Computed values

crystal; symmetry; system; functional; calculated bandgap [eV]
ordered Hg₀.₇₅Cd₀.₂₅S; P4̄3m; in the Pb₃CdS₄ lattice; r2SCAN meta-GGA; 0.00